Within PBEsol+DMFT, Mo₄IrCoSi₂ (molybdenum iridium cobalt silicide) (P4̄m2) is found to have a long-time d-shell moment in the paramagnet (maximum over sites) of 0.539 Bohr magnetons, a largest equal-time local magnetic moment of any d shell of 1.727 Bohr magnetons and a mass enhancement factor of 1.418.

the V-Fe-Ir-Ni compound VFeIrNi (Pmmm) (biaxial ε∥ = +0.5%, (001) plane) was studied in PBEsol+DMFT, where its long-time d-shell moment in the paramagnet (maximum over sites) equals 1.017 Bohr magnetons, its largest equal-time local magnetic moment of any d shell equals 2.032 Bohr magnetons and its mass enhancement factor equals 1.993.